Calculated properties

Task: estimate the r²SCAN result for boron oxyfluoride [Pca2₁].
Answer: magnetic moment 0.00 μB/atom

Task: estimate the r2SCAN+rVV10 result for Na3LuBr6 [C2].
Answer: magnetic moment 0.00 μB/atom

Task: estimate the r2SCAN+rVV10 result for B2 Ir2 K1 [I4/mmm].
Answer: magnetic moment 0.00 μB/atom

Task: estimate the r²SCAN result for RePt2Au2 [P-3m1].
Answer: magnetic moment 0.00 μB/atom